First-principles data

compound; symmetry; case; experiment; method; result
HfNi2Si2(100) surface; I4/mmm; 7.4 Å film; -; DFT (PBE); surface energy 2.37 J m-2
PdNi4; C2/m; -; -; DFT (PBEsol); "cell parameter a 8.342 angstrom; length of lattice vector b 2.552 angstrom; length of lattice vector c 6.164 angstrom; density ρ 10.02 g/cc; mean NN distance 2.441 angstrom; ∠(a, c) of the conventional cell 120.5 degrees"
rock-salt barium oxide(110) surface; -; 11.9 Å film; bulk BaO (Fm-3m): band gap 4.2 eV (single crystal); HSE06@PBE; calculated VBM–CBM gap 2.84 eV
zinc iodide; -; two-dimensional crystal; -; hybrid DFT (HSE06); ionization energy 6.79 eV
Rb4ClF3; Pm-3m; -; -; DFT (PBEsol); "density ρ 3.423 g/cc; mean NN distance 2.975 angstrom; cell parameter a 5.950 angstrom; average bond length from F to its 6 closest atoms 2.975 angstrom; average bond length from Cl to its 6 closest atoms 2.975 angstrom"
ordered Ga0.5Al0.5(100) surface; Aem2; 4.6 Å film; -; PET-OMat-S (machine-learned potential); surface energy 0.62 J m-2
LaYAl2O6; R32; neutral Y-on-La antisite, 40-atom cell; -; HSE06@PBE; "calculated largest gap near EF 6.830 eV; calculated occupied-unoccupied gap 6.830 eV"
ZnAs; Pbca; -; -; HSE06@PBE; calculated min. direct gap 1.197 eV